Calculated properties

- barium pyrophosphate (space group C2/m, No. 12): MACE-MPA-0 (machine-learned potential) (remark: without LO-TO splitting) maximum zone-center phonon frequency (no LO-TO splitting) 1024 1/cm
- WPO4F (space group C2/c, No. 15): PET-OMat-S (machine-learned potential) (remark: without LO-TO splitting) maximum zone-center phonon frequency (no LO-TO splitting) 1123 1/cm
- SrV10O15 (space group Cmce), +3% uniaxial strain along [010]: r2SCAN (remark: doubtful; without LO-TO splitting) maximum zone-center phonon frequency (no LO-TO splitting) 616 1/cm
- BeCdSi2As4 (space group I-4): PBEsol (remark: without LO-TO splitting) maximum zone-center phonon frequency (no LO-TO splitting) 479 1/cm
- AgRh8 (space group I4/mmm, No. 139): SevenNet-0 (machine-learned potential) (remark: doubtful: it relaxed to a cell whose proportions differ from the given one's by over 8%; without LO-TO splitting) maximum zone-center phonon frequency (no LO-TO splitting) 223 1/cm
- Bi2BaO6 (space group P-31m, No. 162): MACE-MPA-0 (machine-learned potential) (remark: without LO-TO splitting) maximum zone-center phonon frequency (no LO-TO splitting) 580 1/cm
- Pb7Si4C3 (space group R3m, No. 160): PET-OMat-S (machine-learned potential) (remark: without LO-TO splitting) maximum zone-center phonon frequency (no LO-TO splitting) 759 1/cm
- Co3RuNi4 (space group P4/mmm): MACE-MPA-0 (machine-learned potential) (remark: without LO-TO splitting) maximum zone-center phonon frequency (no LO-TO splitting) 242 1/cm
- Sc5Co4Pb (space group P4/mmm): r2SCAN (remark: doubtful; without LO-TO splitting) maximum zone-center phonon frequency (no LO-TO splitting) 302 1/cm
- Sc2MgSiO6 (space group P-6m2, No. 187): rigid-ion Morse (force field) (remark: without LO-TO splitting) maximum zone-center phonon frequency (no LO-TO splitting) 988 1/cm
- Pb2Sn2MgCdTe6 (space group C2): PET-OMAD-S (machine-learned potential) (remark: without LO-TO splitting) maximum zone-center phonon frequency (no LO-TO splitting) 182 1/cm
- C6H10O3 (space group P32), at 8 GPa: PET-OMat-S+D3(BJ) (machine-learned potential) (remark: without LO-TO splitting) maximum zone-center phonon frequency (no LO-TO splitting) 3240 1/cm
- Hg2CdMgS4 (space group R3m, No. 160): PBEsol (remark: without LO-TO splitting) maximum zone-center phonon frequency (no LO-TO splitting) 352 1/cm
- RuAgKCl6 (space group P312, No. 149): MACE-MPA-0 (machine-learned potential) (remark: without LO-TO splitting) maximum zone-center phonon frequency (no LO-TO splitting) 301 1/cm
- Hg2PdZr (space group P4/mmm, No. 123): PET-OMat-S (machine-learned potential) (remark: without LO-TO splitting) maximum zone-center phonon frequency (no LO-TO splitting) 151 1/cm
- CuLaGe (space group P-6m2, No. 187), (0001) plane strained biaxially by +1.5%, remaining dimensions unchanged: HSE06 (remark: without LO-TO splitting) maximum zone-center phonon frequency (no LO-TO splitting) 193 1/cm